Formula  Symmetry  Method  Result
rhombohedral MgCdInGa3O8  R3m  GGA-PBEsol  ρ 6.028 g/cc; ⟨dNN⟩ 2.023 Å; cell parameter a 6.057 Å; c 15.31 Å; average distance between Mg and its 4 nearest neighbours 2.038 Å; average distance between Cd and its 4 nearest neighbours 2.128 Å
monoclinic AlGaO3  Pm  GGA-PBEsol  ρ 4.963 g/cc; ⟨dNN⟩ 1.895 Å; cell parameter a 5.352 Å; lattice parameter b 3.081 Å; c 6.137 Å; conventional unit cell angle β 106.9 °
trigonal PtAu3Bi2Sn2  P3m1  GGA-PBE  ρ 12.18 g/cc; ⟨dNN⟩ 2.841 Å; cell parameter a 4.467 Å; c 11.37 Å; average distance between Pt and its 8 nearest neighbours 2.853 Å; average distance between Au and its 8 nearest neighbours 2.943 Å
Si4Ge3C  P-43m  GGA-PBE  ρ 3.853 g/cc; ⟨dNN⟩ 2.164 Å; cell parameter a 5.284 Å; average distance between C and its 4 nearest neighbours 2.031 Å; average distance between Ge and its 4 nearest neighbours 2.386 Å
Li3AgC2O6  P1  GGA-PBEsol  ρ 3.203 g/cc; ⟨dNN⟩ 1.517 Å; cell parameter a 3.164 Å; lattice parameter b 4.674 Å; c 8.915 Å; average distance between Ag and its 3 nearest neighbours 2.234 Å
hexagonal ordered MnSb0.75As0.25  P-6m2  GGA-PBE  ρ 7.088 g/cc; ⟨dNN⟩ 2.677 Å; cell parameter a 3.992 Å; c 11.20 Å; average distance between Sb and its 6 nearest neighbours 2.713 Å; average distance between As and its 6 nearest neighbours 2.649 Å
orthorhombic AlGaPAs  I212121  GGA-PBE  ρ 3.788 g/cc; ⟨dNN⟩ 2.417 Å; cell parameter a 5.619 Å; lattice parameter b 5.619 Å; c 11.25 Å; average distance between Al and its 4 nearest neighbours 2.430 Å
monoclinic W4As4I3Br  Pm  r2SCAN+D3(BJ)  ρ 9.118 g/cc; ⟨dNN⟩ 2.618 Å; cell parameter a 6.179 Å; lattice parameter b 3.397 Å; c 12.98 Å; conventional unit cell angle β 90.64 °